First-principles data

We ran HSE12 on K3ScCl6 [R-3, rhombohedral] (+1.6% uniaxial strain along [0001]) (remark: without LO-TO splitting) and found that its highest phonon wavenumber at q = 0 (without LO–TO splitting) is 285 1/cm.